DFT results

With r2SCAN, we obtain for the B_N–C_N center in h-boron nitride (experimental lattice constants, q = -1) a Bader charge of B (one atom 1.0 Å from the defect's centre) of 1.25 e, a Bader charge of B (one atom 1.2 Å from the defect's centre) of 0.67 e, a Bader charge of B (one atom 1.9 Å from the defect's centre) of 2.12 e, a Bader charge of B (one atom 2.0 Å from the defect's centre) of 1.00 e, a Bader charge of N (mean over 2 atoms 2.3 Å from the defect's centre) of -2.23 e and a Bader charge of B (one atom 2.6 Å from the defect's centre) of 2.09 e.
Calculations on migration of the boron interstitial in C1 N1 Ti2 [I41/amd] (at the highest-energy saddle point for 3D diffusion, B coordinated by 1 N and 1 C) with r2SCAN yield a Bader charge of B of 1.33 e and a Bader volume of B of 3.5 Å³.
Calculations on a B atom (in a molecule with no bond to the surface; bonded to 3 N) of intact adsorbed B(NMe2)3 on α-cristobalite SiO2(101) surface with 4.9 single silanol groups per nm² (surface concentration Γ = 0.61 nm⁻²) with r2SCAN on r2SCAN+rVV10 geometries yield a Bader charge of B (ground state) of 2.21 e, a Bader charge of B (with the core hole, counting its charge) of 1.41 e and an adsorbate's gain of Bader electrons with the core hole (which overstates the charge transfer) of 0.07.
With r2SCAN, we obtain for an extra B atom in amorphous WN (in one cell, at the most stable site, with nearby atoms N 1.45, N 1.47, N 1.48, W 2.50, W 2.69, W 2.82, W 2.92 Å away) (remark: a most stable site has a host atom moved to another place, and a lower one may have been missed; a learned potential made the glass) a Bader charge of B of 2.20 e, a rough partial volume of B of 0.1 Å³ and a largest displacement of a host atom (one of W) of 2.17 Å.
Calculations on the B_C–S_C center in 4H-silicon carbide (4H polytype, charge +1, on the C site with 4 Si at 1.89 Å and the C site with 4 Si at 1.88 to 1.90 Å, atom: B with 4 Si at 1.87 to 1.92 Å, part of the defect) with r2SCAN yield a Bader charge of B (ground state) of -2.61 e.
Calculations on migration of the boron interstitial in divanadium nitride [P-31m] (3D migration, highest saddle point, B with 6 V neighbours, host N atoms relaxed off-site) with r2SCAN yield a Bader charge of B of -1.51 e and a Bader volume of B of 10.6 Å³.
With r2SCAN, we obtain for the V_Al–B complex in intermetallic Ru2Al3 [I4/mmm] (most stable Al vacancy site, B with 4 Ru and 1 Al neighbors) a Bader charge of B of -0.32 e and a Bader volume of B of 9.3 Å³.
Calculations on a B atom (in BCl2; bonded to 2 Cl, and to 2 O of the surface) of reacted BCl3 (split into BCl2 (on O) and Cl (on Al)) on α-Al2O3(0001) after hydroxylation, with 5.1 OH/nm² in terminal and 5.1 OH/nm² in bridging positions (surface concentration Γ = 0.73 nm⁻²) with r2SCAN on r2SCAN+rVV10 geometries (remark: other products may be lower) yield a Bader charge of B (ground state) of 2.23 e, a Bader charge of B (with the core hole, counting its charge) of 1.24 e and an adsorbate's gain of Bader electrons with the core hole (which overstates the charge transfer) of 0.67.
Calculations on a B atom (bonded to 3 Cl, and to N of the surface) of intact adsorbed BCl3 on bare β-Si3N4(10-10) (coverage 0.76 per nm²) with r2SCAN on r2SCAN+rVV10 geometries (remark: at best metastable, as a reacted form is lower; a bond of the surface opens; less sure, as electrons probably drifted into a level that the hole pulls down) yield a Bader charge of B (with the core hole, counting its charge) of 0.70 e and an adsorbate's gain of Bader electrons with the core hole (which overstates the charge transfer) of 0.77.
Calculations on B on Al's site next to Be on Al's site in wurtzite AlN [P63mc] (charge -1, atom: B with 4 N at 1.62 to 1.73 Å, part of the defect) with r2SCAN yield a Bader charge of B (ground state) of 2.13 e.